Simulation summary

Q: What does HSE06 hybrid DFT give for $\mathrm{Ti_{Al}}$ in CuAlBr$_{4}$ (P$\bar{4}$2c)?
A: The transition level above valence band (+1/0) is 0.64 eV, the transition level below conduction band (+1/0) is 3.35 eV, the transition level above valence band (0/-1) is 2.76 eV and the transition level below conduction band (0/-1) is 1.23 eV.

Task: estimate the HSE06 hybrid DFT result for $\mathrm{Sn_{As}}$ in As$_{2}$SeS$_{2}$ (P2$_{1}$/c) (4e Wyckoff site, (x, y, z) = (0.29, 0.67, 0.98)).
Answer: transition level above valence band (+1/0) 0.24 eV, transition level below conduction band (+1/0) 1.55 eV, transition level above valence band (0/-1) 0.74 eV and transition level below conduction band (0/-1) 1.05 eV